{"formula": "CuCl(110)", "case": "reaction Cu(tfac)* → Cu vacancy + Cu(tfac)(g) (tfac = trifluoroacetylacetonate) at a top Cu atom (originally bonded to 3 Cl), 1.60 nm² cell", "xc": "ωB97M-V//r²SCAN+rVV10", "remark": "not checked against measurements; the whole slab distorted, so it may not be the real surface", "desorption energy of the etch product [eV]": 2.22}
{"formula": "Cl/Ge(001)-(2×1) (fully covered apart from the reacting sites)", "case": "band of the symmetric Si-H stretch of SiH3 bonded to Ge (one mode per cell) at the reacting site after the step SiH4(g) → SiH3* + H* (at the two atoms of one dimer (bare Ge and bare Ge)), lateral cell size 2.6 nm²", "xc": "GGA-PBEsol", "remark": "the product may have lower forms", "mean length of the stretching bonds [Å]": 1.495}
{"formula": "amorphous Ga-Zn mixed oxide with a molar Ga-to-Zn ratio of 5:1", "case": "Ga atom (bonded to 4 O; 3.95 Å from the defect) at an O vacancy holding one H (charge +1; as H on metal; the missing O was bonded to 3 Ga; nearest metals Ga at 1.6 Å, Ga at 1.9 Å, Ga at 2.3 Å, Ga at 3.2 Å and Ga at 3.6 Å)", "xc": "r²SCAN", "remark": "such values missed their lab check; a learned potential made the glass; includes a lasting rearrangement of the glass", "quadrupole coupling C_Q of ⁷¹Ga [MHz]": -13.4, "field-gradient asymmetry η": 0.22}
{"formula": "zirconium nitride", "sg": "#225", "case": "boron atoms randomly occupying nitrogen lattice sites, 12.0 defects per 100 lattice sites, i.e. 24% of the N sublattice", "xc": "LDA on PBEsol geometries", "density of states at the Fermi level [states/(eV atom)]": 0.30}
{"formula": "Hf(NMe2)4 adsorbed on fluorinated wurtzite ZnO(0001), with 5.6 bridging F per nm²", "case": "molecular adsorption, coverage 0.92 nm⁻²", "xc": "HSE06-D3//r²SCAN+rVV10", "remark": "not checked against measurements; the gap nearly closes, so it's sensitive to the cell and method; the slab has an unscreened polarization field; a bond of the surface opens", "adsorption energy (negative if bound) [eV]": -3.79}
{"formula": "reaction [CH3][N]1[SiH]2[N]([CH3])[C]12[CH3]* → cyclo[C(CH3)N(CH3)SiHN(CH3)]* on Ni/Si-terminated NiSi(010) (axes b < a < c)", "xc": "optB88-vdW//rev-vdW-DF2", "remark": "the same calculation in rev-vdW-DF2 missed its lab check; a pose with a barely broken bond is lower; it probably has a faster way to split; an earlier saddle may be higher; further bonds break past the saddle", "activation barrier from the adsorbed reactant [eV]": 0.01}
{"formula": "4H-SiC", "sg": "P63mc", "case": "O on C's site next to S on C's site, 4H polytype, charge 0, C1 symmetry, local vibrational mode: the only one, an asymmetric Si-O-Si stretch", "xc": "HSE06 at r²SCAN's lattice", "remark": "the structure may be metastable in r2SCAN", "harmonic wavenumber [cm-1]": 1036}
{"formula": "La-doped t-Hf₀.₅Zr₀.₅O₂ (P42/nmc) with 6.25% cation substitution, 1.56% charge-compensating and 1.56% uncompensated O vacancies per O site", "case": "zero external stress, random alloy modelled by one Hf₁₅Zr₁₅La₂O₆₂ SQS", "xc": "DFT-LDA", "remark": "not checked against measurements; the tetragonal cell is distorted, and is tetragonal only on average", "shortest edge of the pseudocubic cell [Å]": 5.056}
{"formula": "an O vacancy near the interface of HfO2/SiO2 on Si0.75Ge0.25(001) strained to Si", "case": "1.3 Å into the amorphous SiO2 from interface 1, the upper (001) face of Si0.75Ge0.25 against SiO2, at a site bonded to 2 Si", "xc": "HSE", "remark": "one site in one model; this method missed its lab check", "isotropic Si-29 hyperfine coupling of the atom with the most spin (charge state +1) [MHz]": -454.8}
{"formula": "gaseous P(SiMe3)Cl2", "case": "name: dichloro(trimethylsilyl)phosphine", "xc": "G0W0@ωB97X-D3(BJ)//ωB97X-D3(BJ)", "remark": "not checked against measurements", "binding energy of occupied level 14 (counted from the highest, with levels of like energy grouped) [eV]": 22.4, "binding energy of occupied level 15 (counted from the highest, with levels of like energy grouped) [eV]": 23.3, "binding energy of occupied level 16 (counted from the highest, with levels of like energy grouped) [eV]": 25.0, "binding energy of occupied level 17 (counted from the highest, with levels of like energy grouped) [eV]": 26.1}
{"formula": "titanium aluminide", "sg": "#123", "case": "L1₀, in-plane biaxial tension on (110) with εxx = εyy and σzz = 0, z normal to the plane", "xc": "r²SCAN", "strain normal to the plane (at 0.8% biaxial strain) [%]": -0.5, "strain normal to the plane (at 2% biaxial strain) [%]": -1.3, "strain normal to the plane (at 4% biaxial strain) [%]": -2.4}
{"formula": "Si–Ge bond oxidation in SiH₂F-GeH₃ (SiGe model cluster) by aqueous HO₂⁻", "case": "microsolvated by 3 additional H2O, c(etchant) = 1 mol/L, oxidation in multiple steps", "xc": "PBE0-D3(BJ)/SMD//B3LYP-D4", "remark": "this method missed its lab check; the change with temperature is unreliable; ωB97M-V's barriers for Ge and SiGe are far above those from measured etch rates", "log10 of the Eyring rate per bond in s⁻¹ (80 °C, 1 mol/L of etchant)": 9.2}
{"formula": "second transition state in the aqueous cleavage of the Si-H bond of Si(SiH3)(OH)2-H (a cluster model of silicon) by water (helped by H3PO4)", "case": "3 further explicit waters, etchant at 1 mol/L, associative path; at this point: Si-H breaks and H transfer", "xc": "ωB97M-V/SMD//B3LYP-D4", "Si-H Wiberg bond order (bond to the leaving group)": 0.43, "intrinsic atomic orbital charge on the central Si [e]": 1.39, "intrinsic atomic orbital charge on the leaving H [e]": -0.30}
{"formula": "titanium monosilicide", "sg": "#62", "case": "Li_Si center, Δμi ≤ 0 and vacancy E_f ≥ 0 as the only bounds on the rich limits, no limits from other compounds", "xc": "optB86b-vdW on r²SCAN geometries", "remark": "not checked against measurements", "solution energy (Ti-rich, Li from bulk Li) [eV]": 0.58, "solution energy (Si-rich, Li from bulk Li) [eV]": 2.13}
{"formula": "amorphous In-Ga mixed oxide with a molar In-to-Ga ratio of 1:1", "case": "O atom (bonded to 2 In and 1 Ga; 3.67 Å from the defect) at interstitial H (charge -1; as a hydroxyl; nearest metals Ga at 2.6 Å, In at 2.7 Å, In at 2.9 Å, In at 2.9 Å and Ga at 2.9 Å)", "xc": "r²SCAN", "remark": "such values missed their lab check; a learned potential made the glass; metals trap two of the electrons, and in HSE06 such forms are almost never as stable as charge +1", "quadrupole coupling C_Q of ¹⁷O [MHz]": 5.31, "field-gradient asymmetry η": 0.55}
{"formula": "transition state for the oxidative addition reaction MoBr₄ + CH₄ → MoH(CH₃)Br₄ in the gas phase", "case": "on the singlet surface", "xc": "ωB97X-D3(BJ)", "magnitude of the imaginary frequency [cm-1]": 371, "total Hirshfeld charge on the first reactant's atoms [e]": 0.05}